Mg2ZnN2 (magnesium zinc nitride) (I4/mmm, tetragonal), (110) facet, slab thickness = 11.1 Å by DFT-LDA (remark: doubtful: the cell isn't fully relaxed) → surface formation energy 0.83 J/m2
intermetallic La2Zr3Zn2(11-20) surface (R3m, rhombohedral), slab thickness = 12.7 Å by hybrid DFT (HSE06) (remark: doubtful: it includes the strain energy of another functional's geometry) → surface formation energy 1.22 J/m2
Al2GaP2Sb(100) surface (I-4m2, tetragonal), slab thickness = 6.0 Å by DFT (PBEsol) → surface formation energy 0.80 J/m2
FePt4Zn (P4/mmm), (101) surface, 10.6 Å film by SevenNet-l3i5 (machine-learned potential) → surface formation energy 1.27 J/m2
HfTiNiSi2 (I-4m2), (100) surface, 7.6 Å film by r²SCAN+rVV10 → surface formation energy 1.97 J/m2
KRh2P2 (potassium rhodium phosphide) (I4/mmm, tetragonal), (101) facet, slab thickness = 7.4 Å by PET-OMAD-S (machine-learned potential) → surface formation energy 1.04 J/m2
InGaSe3 (indium gallium selenide) (Cc, monoclinic), (010) facet, slab thickness = 6.0 Å by PET-OMAD-S (machine-learned potential) → surface formation energy 0.31 J/m2
Hf4C2AsSe (P-6m2), (11-20) surface, 8.5 Å film by DFT (PBEsol) → surface formation energy 2.34 J/m2
VNbO4 (vanadium niobium oxide) (P-42_1m, tetragonal), (100) facet, slab thickness = 9.4 Å by PET-OMat-S (machine-learned potential) → surface formation energy 0.90 J/m2
Li2SnO3 (lithium tin oxide) (Cmc2_1, orthorhombic), (100) facet, slab thickness = 15.1 Å by DFT (PBEsol) → surface formation energy 0.59 J/m2
SrLaCuSe3 (strontium lanthanum copper selenide) (P2_1/m, monoclinic), (010) facet, slab thickness = 6.2 Å by SG4 (remark: doubtful: it includes the strain energy of another functional's geometry) → surface formation energy 0.75 J/m2
BaCoO2 (barium cobalt oxide) (P3_121, trigonal), (10-10) facet, slab thickness = 6.6 Å by rigid-ion Morse (force field) → surface formation energy 1.09 J/m2
intermetallic ZrAu(100) surface (P4/nmm, tetragonal), slab thickness = 12.3 Å by DFT (r2SCAN) → surface formation energy 1.91 J/m2
BaNiSb (barium nickel antimonide) (P2_13, cubic), (110) facet, slab thickness = 9.7 Å by DFT (PBEsol) → surface formation energy 0.68 J/m2
CdZn2S3 (cadmium zinc sulfide) (R3m, rhombohedral), (11-20) facet, slab thickness = 5.8 Å by DFT (PBEsol) → surface formation energy 0.45 J/m2
AgIn5Sb (silver indium antimonide) (I4mm, tetragonal), (100) facet, slab thickness = 8.2 Å by HSE12s (remark: doubtful: it includes the strain energy of another functional's geometry) → surface formation energy 0.37 J/m2
In2VO5 (indium vanadium oxide) (Cmcm, orthorhombic), (001) facet, slab thickness = 5.1 Å by SevenNet-0 (machine-learned potential) → surface formation energy 0.85 J/m2
intermetallic ErPd2Sn(110) surface (Fm-3m, cubic), slab thickness = 7.1 Å by SevenNet-l3i5 (machine-learned potential) → surface formation energy 0.81 J/m2
Fe(001) surface (Fm-3m, cubic), slab thickness = 6.8 Å by vdW-DF-C09 (remark: doubtful: it includes the strain energy of another functional's geometry) → surface formation energy 3.57 J/m2; vs lab value: Fe (phase not stated): mean surface energy = 1.95 J/m² (solid-vapor surface)
Nb8Au (I4/mmm), (101) surface, 9.5 Å film by PET-MAD-S 1.6 (machine-learned potential) → surface formation energy 2.37 J/m2
intermetallic ScZnSn(001) surface (Pnma, orthorhombic), slab thickness = 12.3 Å by DFT (r2SCAN) → surface formation energy 1.03 J/m2
Ti8Nb (I4/mmm), (001) surface, 6.0 Å film by hybrid DFT (HSE06) (remark: doubtful: it includes the strain energy of another functional's geometry) → surface formation energy 1.78 J/m2
Zn4CdS3Te2(010) surface (Imm2, orthorhombic), slab thickness = 4.1 Å by r²SCAN+D3(BJ) (remark: doubtful: it includes the strain energy of another functional's geometry) → surface formation energy 0.44 J/m2
ZrGe (Cmcm), (010) surface, 20.1 Å film by DFT (PBEsol) → surface formation energy 1.65 J/m2
intermetallic CaMg4Pd2(001) surface (P4_2/mnm, tetragonal), slab thickness = 8.8 Å by DFT (PBEsol) → surface formation energy 0.98 J/m2
intermetallic Be2Hf(11-20) surface (P6/mmm, hexagonal), slab thickness = 9.4 Å by DFT-LDA (remark: doubtful: it includes the strain energy of another functional's geometry) → surface formation energy 2.80 J/m2
intermetallic Ta3Nb4(110) surface (I4/mmm, tetragonal), slab thickness = 7.0 Å by SevenNet-l3i5 (machine-learned potential) → surface formation energy 1.97 J/m2
Sc3RuCo2Sn3 (P-62m), (10-10) surface, 19.2 Å film by DFT (r2SCAN) (remark: doubtful: it includes the strain energy of another functional's geometry) → surface formation energy 1.59 J/m2
intermetallic YAgCuIn(110) surface (F-43m, cubic), slab thickness = 4.8 Å by DFT (PBEsol) → surface formation energy 1.19 J/m2
intermetallic ZrNi5Al4(110) surface (P4/mmm, tetragonal), slab thickness = 4.1 Å by hybrid DFT (HSE06) (remark: doubtful: it includes the strain energy of another functional's geometry) → surface formation energy 1.64 J/m2
BaScAuS3 (barium scandium gold sulfide) (Cmcm, orthorhombic), (110) facet, slab thickness = 3.8 Å by hybrid DFT (HSE06) (remark: doubtful: it includes the strain energy of another functional's geometry) → surface formation energy 0.52 J/m2
Hg2Cd3S3Se2(100) surface (C2, monoclinic), slab thickness = 4.7 Å by DFT (r2SCAN) → surface formation energy 0.41 J/m2